compound & space group & theory & result \\
\hline
hexagonal lutetium monotelluride (LuTe) & P$\bar{6}$m2 & r2SCAN+rVV10 & spin polarisation of the current, negative for the minority spin 3 %; root-mean-square Fermi velocity 4.92 10⁵ m/s; lowest plasma frequency of any direction 2.83 eV; resistivity times mean free path 30.6 10⁻¹⁶ Ω m²; resistivity times mean free path, along the best axis 25.4 10⁻¹⁶ Ω m²; resistivity times mean free path, along the worst axis 34.1 10⁻¹⁶ Ω m² \\
NbHfBa$_{2}$O$_{6}$ & Fm$\bar{3}$m, cubic & r2SCAN+rVV10 & spin polarisation of the current, negative for the minority spin 0.00 %; root-mean-square Fermi velocity 5.07 10⁵ m/s; lowest plasma frequency of any direction 3.38 eV; resistivity times mean free path 21.8 10⁻¹⁶ Ω m²; resistivity times mean free path, along the best axis 21.8 10⁻¹⁶ Ω m²; resistivity times mean free path, along the worst axis 21.8 10⁻¹⁶ Ω m² \\
hexagonal Mg$_2$IrSn & P6$_3$/mmc & DFT-r2SCAN & spin polarisation of the current, negative for the minority spin 0.00 %; lowest plasma frequency of any direction 2.39 eV; highest plasma frequency of any direction 5.67 eV; resistivity times mean free path 15.9 10⁻¹⁶ Ω m²; resistivity times mean free path, along the best axis 12.4 10⁻¹⁶ Ω m²; resistivity times mean free path, along the worst axis 37.0 10⁻¹⁶ Ω m² \\
G-phase Ti$_6$Ni$_{16}$Ge$_7$ & - & DFT-r2SCAN & spin polarisation of the current, negative for the minority spin 0.00 %; lowest plasma frequency of any direction 1.96 eV; highest plasma frequency of any direction 1.96 eV; resistivity times mean free path 24.9 10⁻¹⁶ Ω m²; resistivity times mean free path, along the best axis 24.9 10⁻¹⁶ Ω m²; resistivity times mean free path, along the worst axis 24.9 10⁻¹⁶ Ω m² \\
monoclinic Sc$_{15}$Os$_5$C$_{19}$ & P2/m & r2SCAN+rVV10 & spin polarisation of the current, negative for the minority spin 0.00 %; root-mean-square Fermi velocity 2.57 10⁵ m/s; lowest plasma frequency of any direction 1.08 eV; resistivity times mean free path 39.1 10⁻¹⁶ Ω m²; resistivity times mean free path, along the best axis 17.9 10⁻¹⁶ Ω m²; resistivity times mean free path, along the worst axis 110.6 10⁻¹⁶ Ω m² \\
orthorhombic La$_2$NiGe$_6$ & Cmce & DFT-r2SCAN & spin polarisation of the current, negative for the minority spin 0.00 %; lowest plasma frequency of any direction 1.45 eV; highest plasma frequency of any direction 2.59 eV; resistivity times mean free path 43.0 10⁻¹⁶ Ω m²; resistivity times mean free path, along the best axis 30.1 10⁻¹⁶ Ω m²; resistivity times mean free path, along the worst axis 87.6 10⁻¹⁶ Ω m² \\
rhombohedral SnSb$_4$ & R$\bar{3}$m & r2SCAN+rVV10 & spin polarisation of the current, negative for the minority spin 0.00 %; root-mean-square Fermi velocity 14.66 10⁵ m/s; lowest plasma frequency of any direction 9.62 eV; resistivity times mean free path 8.0 10⁻¹⁶ Ω m²; resistivity times mean free path, along the best axis 7.9 10⁻¹⁶ Ω m²; resistivity times mean free path, along the worst axis 8.1 10⁻¹⁶ Ω m² \\
Cd3In4Al & I4/mmm & r2SCAN+rVV10 & spin polarisation of the current, negative for the minority spin 0.00 %; root-mean-square Fermi velocity 14.34 10⁵ m/s; lowest plasma frequency of any direction 9.26 eV; resistivity times mean free path 8.3 10⁻¹⁶ Ω m²; resistivity times mean free path, along the best axis 8.1 10⁻¹⁶ Ω m²; resistivity times mean free path, along the worst axis 8.8 10⁻¹⁶ Ω m² \\
D019 ZrNi$_3$ & - & DFT-r2SCAN & spin polarisation of the current, negative for the minority spin 0.00 %; lowest plasma frequency of any direction 2.16 eV; highest plasma frequency of any direction 2.87 eV; resistivity times mean free path 31.2 10⁻¹⁶ Ω m²; resistivity times mean free path, along the best axis 18.1 10⁻¹⁶ Ω m²; resistivity times mean free path, along the worst axis 48.8 10⁻¹⁶ Ω m² \\
rhombohedral Sc$_2$SbTe & R$\bar{3}$m & DFT-r2SCAN & spin polarisation of the current, negative for the minority spin 0.00 %; lowest plasma frequency of any direction 3.74 eV; highest plasma frequency of any direction 4.04 eV; resistivity times mean free path 17.7 10⁻¹⁶ Ω m²; resistivity times mean free path, along the best axis 17.0 10⁻¹⁶ Ω m²; resistivity times mean free path, along the worst axis 19.3 10⁻¹⁶ Ω m² \\
hexagonal Lu$_2$PSe & P6$_3$/mmc & r2SCAN+rVV10 & spin polarisation of the current, negative for the minority spin 0.00 %; root-mean-square Fermi velocity 6.41 10⁵ m/s; lowest plasma frequency of any direction 1.43 eV; resistivity times mean free path 19.1 10⁻¹⁶ Ω m²; resistivity times mean free path, along the best axis 13.4 10⁻¹⁶ Ω m²; resistivity times mean free path, along the worst axis 136.3 10⁻¹⁶ Ω m² \\
cubic PtZn$_4$ & Im$\bar{3}$m & DFT-r2SCAN & spin polarisation of the current, negative for the minority spin 0.00 %; lowest plasma frequency of any direction 1.22 eV; highest plasma frequency of any direction 1.22 eV; resistivity times mean free path 105.9 10⁻¹⁶ Ω m²; resistivity times mean free path, along the best axis 105.9 10⁻¹⁶ Ω m²; resistivity times mean free path, along the worst axis 105.9 10⁻¹⁶ Ω m² \\
tetragonal LiBaTe$_2$ & P4/nmm & r2SCAN+rVV10 & spin polarisation of the current, negative for the minority spin 0.00 % \\
tetragonal TiTaC$_2$ & P4/mmm & DFT-r2SCAN & spin polarisation of the current, negative for the minority spin 0.00 %; lowest plasma frequency of any direction 6.30 eV; highest plasma frequency of any direction 6.39 eV; resistivity times mean free path 9.6 10⁻¹⁶ Ω m²; resistivity times mean free path, along the best axis 9.4 10⁻¹⁶ Ω m²; resistivity times mean free path, along the worst axis 9.6 10⁻¹⁶ Ω m² \\
rhombohedral ZrTaC$_2$ & R$\bar{3}$m & DFT-r2SCAN & spin polarisation of the current, negative for the minority spin 0.00 %; lowest plasma frequency of any direction 6.06 eV; highest plasma frequency of any direction 6.60 eV; resistivity times mean free path 10.6 10⁻¹⁶ Ω m²; resistivity times mean free path, along the best axis 9.6 10⁻¹⁶ Ω m²; resistivity times mean free path, along the worst axis 11.1 10⁻¹⁶ Ω m² \\
rhombohedral InGe$_2$Te$_4$ & R$\bar{3}$m & DFT-r2SCAN & spin polarisation of the current, negative for the minority spin 0.00 %; lowest plasma frequency of any direction 3.19 eV; highest plasma frequency of any direction 3.70 eV; resistivity times mean free path 26.0 10⁻¹⁶ Ω m²; resistivity times mean free path, along the best axis 24.1 10⁻¹⁶ Ω m²; resistivity times mean free path, along the worst axis 30.6 10⁻¹⁶ Ω m² \\